Calculated properties

Within transition-state theory on ωB97M-V//r2SCAN+rVV10, the reaction O-H* + VO(OiPr)3 → O-V(OH)(OiPr)3* (addition across a double bond) on α-cristobalite SiO2(101) with 4.9 single silanols per nm² (1.63 nm² cell) (remark: not checked against measurements) is found to have a log10[k(100 °C)/s⁻¹], starting from the adsorbed state of -3.8, a log10[k(200 °C)/s⁻¹], starting from the adsorbed state of -0.4, a log10[k(300 °C)/s⁻¹], starting from the adsorbed state of 1.8 and a log10[k(400 °C)/s⁻¹], starting from the adsorbed state of 3.4.